Crystal & Symmetry & Method & Remark & Highest phonon wavenumber at q = 0 (without LO–TO splitting) [1/cm] \\
\hline
CuRuTi2 & P4/mmm & PET-OMat-S (machine-learned potential) & without LO-TO splitting & 341 \\
BaSr2Ag4 & Immm & GGA-PBEsol & without LO-TO splitting & 141 \\
Mg4Be3S6Se & R3m & SevenNet-0 (machine-learned potential) & without LO-TO splitting & 617 \\
Mg2PdAl & P4/mmm & r²SCAN & without LO-TO splitting & 350 \\
Cu3Mg & Pm-3m & optB86b-vdW & without LO-TO splitting & 304 \\
Hg8Ge & I4/mmm & GGA-PBEsol & without LO-TO splitting & 86 \\
CdFeRh4Al2 & P4/mmm & GGA-PBEsol & without LO-TO splitting & 334 \\
C42H24N16Se2 & P-1 & rVV10 & without LO-TO splitting & 3180 \\
L12 LaSn3 & Pm-3m & r²SCAN & without LO-TO splitting & 142 \\
Na2Nb2SeS5 & Cm & SevenNet-0 (machine-learned potential) & without LO-TO splitting & 322 \\
VRe8 & I4/mmm & PET-OMat-S (machine-learned potential) & without LO-TO splitting & 227 \\
Rb2SnSe2O8 & R-3m & GGA-PBEsol & without LO-TO splitting & 888 \\